| Formula | Symmetry | System | Method | Remark | Result |
|---|---|---|---|---|---|
| Ta | Im-3m | interstitial H at the 1/2⟨111⟩ edge dislocation, Burgers vector 1/2⟨111⟩, line along ⟨112⟩, glide plane (110), one defect per 8.0 Å of line | DFT (PBEsol) | the same calculation in r2SCAN missed its lab check | binding energy to the dislocation (positive if they attract) 0.20 eV |
| hexagonal gallium mononitride | P6$_3$mc | V_N at the a-type TED, Burgers vector 1/3⟨11-20⟩, line along [0001], glide plane (1-100), core structure: 8 ring, one defect per 10.4 Å of line | HSE06 on r2SCAN geometries | the same calculation in r2SCAN missed its lab check in Si; the core shifts or is rebuilt, so it depends on the defects' spacing; may include the metastable core's own relaxation | binding energy to the dislocation (positive if they attract, Fermi level 0.65 eV above the valence band) 3.08 eV; binding energy to the dislocation (positive if they attract, Fermi level 2.84 eV above the valence band) 5.14 eV |
| SiC | F-43m | N on Si's site at the C core of the 90° Shockley partial, Burgers vector 1/6⟨112⟩, line along ⟨110⟩, glide plane (111), core structure: glide set, with the double-period reconstruction, one defect per 12.3 Å of line | r2SCAN meta-GGA | this method missed its lab check in Si | binding energy to the dislocation (positive if they attract, charge +1) 3.42 eV; binding energy to the dislocation (positive if they attract, charge 0) 3.65 eV |
| Ge | Fd-3m | interstitial H at the 90° Shockley partial, Burgers vector 1/6⟨112⟩, line along ⟨110⟩, glide plane (111), core structure: glide set, with the single-period reconstruction, one defect per 16.1 Å of line | dielectric-dependent r2SCAN hybrid on r2SCAN geometries | the same calculation in r2SCAN missed its lab check in Si; the clean core has a lower form, which was corrected for; an electronic state is unsure | binding energy to the dislocation (positive if they attract, Fermi level at mid-gap, charge -1 at the core and +1 in the bulk) 0.97 eV |
| cubic elemental silicon | Fd$\bar{3}$m | manganese interstitial at the 90° Shockley partial, Burgers vector 1/6⟨112⟩, line along ⟨110⟩, glide plane (111), core structure: glide set, with the double-period reconstruction, one defect per 15.4 Å of line | HSE06 on r2SCAN geometries | the same calculation in r2SCAN missed its lab check | binding energy to the dislocation (positive if they attract, Fermi level 0.09 eV above the valence band) 0.43 eV; binding energy to the dislocation (positive if they attract, Fermi level 0.97 eV above the valence band) 0.40 eV |
| cubic gallium monoarsenide | F$\bar{4}$3m | Be_i at the 90° Ga-core Shockley partial, Burgers vector 1/6⟨112⟩, line along ⟨110⟩, glide plane (111), core structure: glide set, with the double-period reconstruction, one defect per 16.0 Å of line | r2SCAN meta-GGA | this method missed its lab check in Si | binding energy to the dislocation (positive if they attract, charge 0) 1.29 eV |
| hexagonal aluminium nitride | P6$_3$mc | Al-site Mg at a full basal ⟨a⟩ screw dislocation, Burgers vector 1/3⟨11-20⟩, line along ⟨11-20⟩, core structure: shuffle set, in the middle of a six-membered ring, one defect per 12.4 Å of line | r2SCAN meta-GGA | this method missed its lab check in Si | binding energy to the dislocation (positive if they attract, charge -1) 0.92 eV; binding energy to the dislocation (positive if they attract, charge 0) 1.39 eV |
| GaP | F-43m | interstitial Zn at the Ga core of the Lomer edge dislocation, Burgers vector 1/2⟨110⟩, line along ⟨110⟩, glide plane (001), core structure: 5/7 ring, one defect per 15.4 Å of line | r2SCAN meta-GGA | this method missed its lab check in Si; may be much too strong, as the cell's other dislocations add to the shear; the crystal between the cell's cores is strongly sheared | binding energy to the dislocation (positive if they attract, Fermi level 0.34 eV above the valence band) 1.74 eV; binding energy to the dislocation (positive if they attract, Fermi level 1.14 eV above the valence band) 2.12 eV |
| cubic boron monoarsenide | F$\bar{4}$3m | Be_i at the 90° B-core Shockley partial, Burgers vector 1/6⟨112⟩, line along ⟨110⟩, glide plane (111), core structure: glide set, with the double-period reconstruction, one defect per 13.5 Å of line | HSE06 on r2SCAN geometries | the same calculation in r2SCAN missed its lab check in Si; includes the potential of a charged line, which depends on the cell | binding energy to the dislocation (positive if they attract, charge +2) 1.71 eV |
| InP | F-43m | interstitial O at the P core of the 30° Shockley partial, Burgers vector 1/6⟨112⟩, line along ⟨110⟩, glide plane (111), core structure: glide set, with its core atoms paired along the line, one defect per 16.7 Å of line | r2SCAN meta-GGA | this method missed its lab check in Si | binding energy to the dislocation (positive if they attract, charge 0) 0.88 eV |